DFT results

Compound & Case & Method & Remark & Result \\
\hline
reaction Al(CH3CH(CH2)CH3)(Me-amd)* → Al(CH3CH(CH2)CH3)* + Me-amd* on Al/Cu-terminated η2-CuAl(001) (axes b < c < a) & Me-amd: N,N'-dimethylacetamidinate & rev-vdW-DF2 & this method puts whole depositions too far uphill & reaction energy with each species adsorbed separately 0.47 eV \\
non-crystalline SiOₓ of composition x = 1.75 (Si$_{40}$O$_{70}$ cell) & reaction Si-Si + HCl → Si-Cl + H-Si of one molecule with one Si-Si bond, one bond selected for low TS energy, r = 2.35 Å, CN(attacked Si) = 3 O + 1 Si, CN(leaving Si) = 3 O + 1 Si, angles to the bond at the leaving atom 105°, 112° and 116° & rev-vdW-DF2 on r²SCAN+rVV10 geometries & the same calculation in r2SCAN+rVV10 missed its lab check on reaction energies; the glass is a bond-switching model & reaction energy relative to the gas-phase molecule and the pristine glass (negative = exothermic) -0.20 eV \\
reaction Rh(Cp)* → Rh(cyclo[CCHCHCHCH])* + H* on Rh(100) & - & optB88-vdW//rev-vdW-DF2 & this method puts whole depositions too far uphill; an adsorbate's ring lies on the surface, and has nearly left its metal & reaction energy with each species adsorbed separately 0.04 eV \\
RuAl(110) with 1.0 F per nm² on its terrace & etch step *RuF3 + *F → RuF4(g) (the Ru is an adatom, and takes F from the terrace), 1.00 nm² cell & r²SCAN+rVV10 & not checked against measurements; its electronic state is in doubt; r2SCAN+rVV10's magnetism here may be an artefact; the open-shell product is less sure & ΔE$_{rxn}$ including desorption of the products 5.69 eV; desorption energy of the volatile product 4.62 eV; negative of the adsorption energy of the gaseous product in its most stable adsorbed form found 5.21 eV \\
formation of SiH$_3$SiH$_2$SiH$_2$* and H* from Si$_3$H$_8$* on the Ni/Si-terminated NiSi(111) slab with CO preadsorbed at a surface density of 8.6 nm⁻² & simulation cell of 1.16 nm² in the surface plane & r²SCAN+rVV10//rev-vdW-DF2 & not checked against measurements; the surface itself rearranges; the layer rearranges into a higher form than its reference, and a lower one may exist & reaction energy with each species adsorbed separately -0.44 eV \\
otherwise clean GaN(10-10) surface & reaction Cl* + H* → HCl(g) (recombinative desorption) at two top atoms that face each other across a trough (Ga-Cl and N-H), 1.32 nm² slab cell & rev-vdW-DF2//r²SCAN+rVV10 & not checked against measurements & overall reaction energy, products separated 2.62 eV \\
reaction Al(N(CH3)2)2* + ZrCpCl3* → Al(N(CH3)2)2Cl* + ZrCpCl2* on Al-terminated D023-ZrAl3(110) & - & RPBE//rev-vdW-DF2 & this method puts whole depositions too far uphill & reaction energy with each species adsorbed separately -0.56 eV \\
porous organosilicate glass (SiCOH) with two methyl groups to three Si (modelled as Si27C18O45H54) & reaction Si-CH3 + CH3OH → Si-OCH3 + CH4 of one molecule with one Si-CH3 bond, mean over 3 typical bonds & PBE0-D3(BJ) on r²SCAN+rVV10 geometries & the same calculation in r2SCAN+rVV10 missed its lab check on reaction energies; the glass is a bond-switching model & ΔE$_r$ (free gas + empty glass → reacted glass + free gaseous byproduct, < 0 if favorable) -1.12 eV \\
scission of surface-bound SiH$_3$SiH$_2$SiH$_2$ into surface-bound SiH$_2$SiH$_2$ and SiH$_3$ on the Si/Ti termination of Ti$_5$Si$_3$(0001) & - & optB88-vdW//rev-vdW-DF2 & not checked against measurements; the program warned about an electronic state; an adsorbate has partly split & reaction energy with each species adsorbed separately -1.25 eV \\
reaction Al(Me-amd)I* → AlI* + Me-amd* on Al-terminated NiAl(100) & Me-amd: N,N'-dimethylacetamidinate & optB88-vdW//rev-vdW-DF2 & this method puts whole depositions too far uphill & reaction energy with each species adsorbed separately -0.12 eV \\
H$_2$* → 2 H* on Si-terminated TaSi$_2$(10-12) at 11.8 Si nm⁻² precoverage & simulation cell of 1.53 nm² in the surface plane & r²SCAN+rVV10//rev-vdW-DF2 & not checked against measurements & reaction energy with each species adsorbed separately -1.33 eV \\
(2×1)-reconstructed Si(100) carrying one Cl on every dimer atom & etch step (*Si)2SiCl2 + F(g) → (*Si)SiCl2F + *Si• (F• breaking the Si-Si back bond; once the site has reacted with 1 Cl2), lateral cell area of 1.18 nm² & r²SCAN+rVV10 & not checked against measurements; includes the strain of a crowded layer; the path was followed in a higher electronic state & E(product) − E(separated reactants) -4.94 eV \\
reaction Ni(tmeda)Cl2* + Al(N(CH3)2)2* → Ni(tmeda)Cl* + Al(N(CH3)2)2Cl* on Al-terminated Ni2Al3(10-11) & tmeda: tetramethylethylenediamine & RPBE//rev-vdW-DF2 & this method puts whole depositions too far uphill & reaction energy with each species adsorbed separately -1.13 eV \\
scission of surface-bound CH$_3$CH into surface-bound CH$_3$ and CH on the Co/Si termination of CoSi$_2$(110) & - & r²SCAN+rVV10//rev-vdW-DF2 & not checked against measurements & reaction energy with each species adsorbed separately 0.06 eV \\
elementary step HCOOH* → CHOH* + O* on CO-covered Ru(10-15) with 8.9 preadsorbed CO per nm² & simulation cell of 1.35 nm² in the surface plane & RPBE//rev-vdW-DF2 & not checked against measurements; the layer rearranges into a higher form than its reference, and a lower one may exist; the search may have missed a lower arrangement of the layer & reaction energy with each species adsorbed separately 0.80 eV \\
borophosphosilicate glass with three B and two P to 14 Si (modelled as Si28B6P4O75) & reaction Si-O + HBr → Si-Br + H-O of one molecule with one Si-O bond, at one 1.62 Å bond picked as typical, with the attacked Si bonded to 4 O, and the leaving O to 2 Si at an angle of 142° to the bond & r²SCAN on r²SCAN+rVV10 geometries & the same calculation in r2SCAN+rVV10 missed its lab check on reaction energies; the glass is a bond-switching model; the attacked bond doesn't fully break & reaction energy relative to the gas-phase molecule and the pristine glass (negative = exothermic) 1.69 eV \\
loss of one H atom from adsorbed CH$_3$C(O)CHCHCHCH to the Pt(111) surface, leaving CH$_2$C(O)CHCHCHCH* and H* & - & RPBE//rev-vdW-DF2 & not checked against measurements & reaction energy with each species adsorbed separately 0.16 eV \\
HfF4(100) & ligand transfer F* + SiBr4 → Br* + SiFBr3, which hands Br to a top Hf atom (originally bonded to 6 F), 1.52 nm² cell & ωB97M-V//r²SCAN+rVV10 & not checked against measurements; the product has a lower form & ΔE$_r$ from the lowest-energy bound state found to the separated products 1.00 eV \\
H$_2$(ads) → 2 H(ads) on Si-terminated tetragonal WSi$_2$(112), F precoverage 7.2 nm⁻² & simulation cell of 1.24 nm² in the surface plane & RPBE//rev-vdW-DF2 & not checked against measurements; the surface itself rearranges; may include a further rebuilding of the surface & reaction energy with each species adsorbed separately -0.35 eV \\
a-SiO$_2$ (1 OH per 6 Si, Si$_{36}$O$_{75}$H$_6$ supercell) & reaction Si-OH + HBr → Si-Br + H2O of one molecule with one Si-OH bond, one 1.62 Å bond screened for low product energy, nearest neighbours 4 O for the attacked Si and 1 H plus 1 Si for the leaving O, whose bond angle is 118° & rev-vdW-DF2 on r²SCAN+rVV10 geometries & the same calculation in r2SCAN+rVV10 missed its lab check on reaction energies; the glass is a bond-switching model & ΔE$_r$ (free gas + empty glass → reacted glass + free gaseous byproduct, < 0 if favorable) 0.12 eV \\
β-Si$_3$N$_4$(0001) passivated by 6.0 NH$_2$ and 6.0 NH per nm² & etch step (*N)2(*NH)Si(NH2) + HF(g) + HF(g) → (*N)(*NH)SiF(NH2) + *NH + HF(g) (HF breaking the Si-N back bond (to *N), with a second HF as the proton's relay), lateral cell area of 1.50 nm² & RPBE//r²SCAN+rVV10 & not checked against measurements & reaction energy from the separated reactants to the separated products 1.40 eV; reaction energy from the separated reactants to the separated products, at the best site found 0.05 eV; reaction energy from the separated reactants to the adsorbed products, before desorption 1.31 eV \\
hydrogen-free silicon oxycarbide glass with 9 atomic percent carbon (simulated as Si$_{42}$C$_{10}$O$_{64}$) & reaction Si-C + H2S → Si-SH + H-C of one molecule with one Si-C bond, reactive Si–C bond of 1.97 Å, one chosen for a low product, attacked Si bound to 3 O and 1 C, leaving C bound to 4 Si, angles 100°, 110° and 111° to the bond & r²SCAN+rVV10 & this method missed its lab check on reaction energies; the glass is a bond-switching model & reaction energy relative to the gas-phase molecule and the pristine glass (negative = exothermic) -2.01 eV \\
α-Al$_2$O$_3$(0001) slab with a fluorinated surface holding 15.3 F per nm² & ligand transfer F* + SiH2Cl2 → Cl* + SiH2FCl, which hands Cl to a top Al atom (originally bonded to 3 O and 3 F), lateral cell area of 1.37 nm² & HSE06-D3(BJ)//r²SCAN+rVV10 & not checked against measurements; a surface atom is also pulled from its site & reaction energy from the separated reactants to the adsorbed products, before desorption 1.75 eV \\
bond cleavage in SiH$_3$SiH$_2$SiH$_2$* to yield SiH$_3$SiH$_2$* and SiH$_2$* on the Si-terminated HfSi(210) slab (bulk cell with b < c < a) & - & optB88-vdW//rev-vdW-DF2 & not checked against measurements; an adsorbate has partly split & reaction energy with each species adsorbed separately -0.25 eV \\